calcium palladium platinum germanide (CaPdPtGe2) (I-4m2), neutral missing Ca atom, 25-atom cell
functional: optB88-vdW
density of states within about 0.4 eV of the Fermi level: 0.511 states/eV per atom

Cu3AsS4 (I-42m), Sn-for-S substitution, 1 in 16
functional: PBEsol
density of states within about 0.4 eV of the Fermi level: 0.314 states/eV per atom

tantalum molybdenum selenide (TaMo4Se10) (P1), W-for-Mo substitution (site 3 of 4), 1 in 8
functional: GFN1-xTB (tight binding)
density of states within about 0.4 eV of the Fermi level: 0.588 states/eV per atom

copper aluminum phosphide (Cu5AlP) (P4/mmm), Se-for-P substitution, 1 in 4
functional: r²SCAN+SOC
density of states within about 0.4 eV of the Fermi level: 0.310 states/eV per atom